At the r2SCAN+rVV10 level, orthorhombic Pca2₁ ZrO<sub>2</sub> (film orientation (001), biaxial strain +1%, domain state: single, tensor axes: 1 = long axis, 3 = P direction from the fluorite reference) (remark: not checked against measurements) shows a C<sub>44</sub> of 86 GPa, a C<sub>55</sub> of 83 GPa and a C<sub>66</sub> of 116 GPa.
At the r2SCAN on HSE06 geometries level, Ge<sub>N</sub> in beta-Si<sub>3</sub>N<sub>4</sub> in P6<sub>3</sub>/m (charge -2, spin 1/2, on the N site with 3 Si at a mean 1.74 Å, about Cs symmetry, nucleus: N with 3 Si at 1.72 to 1.76 Å, 3.09 Å from the atom with the most spin) (remark: this charge is never the stable one; in a test radical the isotropic part was over 25% off the all-electron value) shows an isotropic hyperfine parameter A<sub>iso</sub> of ¹⁴N of 32.0 MHz and an axial part b of the ¹⁴N hyperfine interaction (A∥ = a<sub>iso</sub> + 2b) of 1.84 MHz.
According to r2SCAN with HSE06 band edges, Pd<sub>i</sub> in cubic C in Fd-3m (remark: a lower state may be missing; not converged with the cell's size; less sure for a partly filled d or f shell; an unsure finite-size correction; the host's gap may be too narrow) has a (2+/+) CTL above the VBM of 0.54 eV and a (2+/+) CTL below the CBM of 4.75 eV.
According to DFT-r2SCAN, a V<sub>Si</sub>-F<sub>i</sub> pair in c-Si (minimum-energy configuration at every charge state) has a minimum principal component of the elastic dipole tensor, charge state +1, Fermi level at the valence band maximum (positive for expansion) of -2.3 eV, an intermediate principal value of the elastic dipole tensor (positive = expansive) for charge state +1, Fermi level at the VBM of -2.3 eV and a maximum principal elastic dipole, charge +1, E<sub>F</sub> − E<sub>VBM</sub> = 0 (positive for expansion) of 8.2 eV.
According to DFT-HSE06, a vacancy of In next to a vacancy of O in InGaZnO4 in P2/m (Ga and Zn ordered in rows, charge 0, spin 1/2, on the In site with 6 O at a mean 2.19 Å and the O site with 3 In and 1 Zn at a mean 2.12 Å, about Cs symmetry, nucleus: Ga with 5 O at 1.86 to 2.22 Å, 4.61 Å from the atom with the most spin, mean of 2 alike) (remark: the isotropic part lacks core polarization) has an isotropic hyperfine parameter a(⁶⁹Ga) of -2.75 MHz and a ⁶⁹Ga anisotropic hyperfine parameter b (A∥ = a + 2b) of 0.26 MHz.
At the r2SCAN with half a core hole level, an O atom (neighbours Ga at 1.84 Å (which has 5 O), In at 2.10 Å (5 O), In at 2.14 Å (6 O)) in a-InGaO (In:Ga = 1:1) (melt-quench model no. 2, without defects, 1 eV smearing, energy calibration from the experimental ZnO peak position) (remark: not checked against measurements; a learned potential made the glass) shows a maximum cross-section σ<sub>max</sub> of the 1st of 3 O K-edge absorption peaks of 1.08 Mb, a cross section at the 2nd of 3 maxima in the O K-edge NEXAFS of 1.07 Mb and an O K-edge XANES peak cross-section (peak 3 of 3) of 0.74 Mb.
According to transition-state theory on rev-vdW-DF2//r2SCAN+rVV10, the reaction [C4H9S]* + Mo(PhEt)2 → [C4H9S]Mo(PhEt)* + PhEt (Mo(PhEt)2 = bis(ethylbenzene)molybdenum) at a full inhibitor layer of butanethiol (bound by BuSH → C4H9S* + ½ H2; 5.6 per nm²) on bare TiN(100) (1.78 nm² cell, gas at 10 Pa) (remark: not checked against measurements; a structure isn't fully relaxed; from a constrained structure, not a true saddle; its electronic state is in doubt; the final products' energy is unknown; the reference layer relaxed to a lower form; with estimated vibrations) has a common logarithm of the net per-site reaction rate in s⁻¹ at 150 °C, competition from other reactions ignored of -72.4, a common logarithm of the net per-site reaction rate in s⁻¹ at 250 °C, competition from other reactions ignored of -58.9 and a common logarithm of the net per-site reaction rate in s⁻¹ at 350 °C, competition from other reactions ignored of -49.7.
At the a collision-limit estimate on ωB97M(2)//PBE0-D3(BJ) level, the gas-phase reaction [B(SiH3)3]2 → 2 B(SiH3)3 (remark: not checked against measurements) shows a log₁₀ of the upper-bound high-pressure-limit rate coefficient in s⁻¹ at 200 °C of -2.8, a log₁₀ of the upper-bound high-pressure-limit rate coefficient in s⁻¹ at 300 °C of 1.4 and a log₁₀ of the upper-bound high-pressure-limit rate coefficient in s⁻¹ at 400 °C of 4.3.
According to ωB97M-V/SMD//B3LYP-D4, the second intermediate in the aqueous cleavage of the Si-Cl bond of SiCl2(OH)-Cl by water (helped by HF) (3 further explicit waters, etchant at 1 mol/L, associative path; at this point: adduct) has a Si–Cl(leaving group) Wiberg bond index of 0.67, a charge of the central Si in Knizia's intrinsic atomic orbital scheme of 1.49 e and a charge of the departing Cl atom in the intrinsic atomic orbital basis of -0.48 e.
According to harmonic transition-state theory on RPBE//rev-vdW-DF2, *Ta(C<sub>2</sub>H<sub>4</sub>)(CH<sub>3</sub>)<sub>3</sub>Cl → *Ta(CH<sub>3</sub>)<sub>3</sub>Cl + *C<sub>2</sub>H<sub>4</sub> on the Al-terminated (110) facet of Al<sub>3</sub>Ta (remark: a lower path, on which other bonds change too, may exist) has a log10 of the forward rate coefficient in s⁻¹ at 200 °C of 1.3, a log10 of the forward rate coefficient in s⁻¹ at 300 °C of 3.7, a log10 of the forward rate coefficient in s⁻¹ at 400 °C of 5.4 and a 300 °C reverse rate constant per site at unit coverages, log10(k/s⁻¹) of -4.0.
According to ωB97M-V/SMD//B3LYP-D4, the second transition state for Si–Ge bond cleavage in Si(GeH<sub>3</sub>)(OH)<sub>2</sub>-GeH<sub>3</sub> (SiGe cluster model) by HCl in aqueous solution (3 further explicit waters, etchant at 1 mol/L, its parts already together, direct path with no adduct; at this point: 2 H transfers) has a charge of the central Si in Knizia's intrinsic atomic orbital scheme of 1.37 e and a charge of the departing Ge atom in the intrinsic atomic orbital basis of -0.16 e.
At the DFT-PBEsol level, wurtzite Al0.75Sc0.25N with La on 16.7% of the cation sites (stress-free, one quasi-random Al28Sc12La8N48 cell, lowest unconstrained path found for polarization reversal in 48 formula units) (remark: not checked against measurements; the path passes a structure below both polar states) shows a ferroelectric switching barrier of 25.7 meV per formula unit.
According to r2SCAN+rVV10, a supported Ag_4 cluster on a single layer of WSe<sub>2</sub> (no chemical reaction with the support) (remark: this method missed its lab check; the flat form may be barely stable, or a saddle) has an energy of the heaped or upright form less the flat-lying form of -0.14 eV.
At the r2SCAN on HSE06 geometries level, vanadium substituting for Zn in B4 ZnO (charge +2, spin 1/2, about Cs symmetry, nucleus: V with 4 O at 1.80 to 1.82 Å, part of the defect and with the most spin) shows a spin density integrated over the atom's Voronoi cell of 0.941 electrons.
At the RPBE level, monoclinic HfO<sub>2</sub> in P2<sub>1</sub>/c (baddeleyite cell with a < b < c and monoclinic angle 100°, strained equibiaxially in tension in (001), out-of-plane dimension free to relax) shows an in-plane Cauchy stress (σ<sub>1</sub> + σ<sub>2</sub>)/2 under 0.8% biaxial strain of 2.92 GPa, an in-plane Cauchy stress (σ<sub>1</sub> + σ<sub>2</sub>)/2 under 1.4% biaxial strain of 5.01 GPa, an in-plane Cauchy stress (σ<sub>1</sub> + σ<sub>2</sub>)/2 under 1.7% biaxial strain of 6.00 GPa, an in-plane Cauchy stress (σ<sub>1</sub> + σ<sub>2</sub>)/2 under 2% biaxial strain of 6.98 GPa, an in-plane Cauchy stress (σ<sub>1</sub> + σ<sub>2</sub>)/2 under 2.5% biaxial strain of 8.49 GPa and an in-plane Cauchy stress (σ<sub>1</sub> + σ<sub>2</sub>)/2 under 3% biaxial strain of 9.84 GPa.
At the optB88-vdW//rev-vdW-DF2 level, the reaction cyclo[C(CHC)CHCHCHCH]* → CHCHCHCHCCHC* on Ni(111) (remark: the same calculation in rev-vdW-DF2 missed its lab check) shows a forward barrier E<sub>a</sub>,fwd, referenced to the adsorbed reactant of 0.94 eV.